Calculated properties

Crystal & Space group & Case & Method & Remark & Surface energy [J/m2] \\
\hline
tetragonal Ge3C & #115 & (100) surface plane, 16.3 Å film & DFT (PBEsol) & - & 0.63 \\
cubic Li3Cd & #225 & (110) surface plane, 11.6 Å film & PET-OMat-S (machine-learned potential) & - & 0.55 \\
cubic TaWMo2 & #225 & (110) surface plane, 9.0 Å film & DFT (PBEsol) & - & 3.19 \\
tetragonal TiRuO4 & #113 & (100) surface plane, 4.7 Å film & DFT (LDA) & doubtful: it includes the strain energy of another functional's geometry & 1.72 \\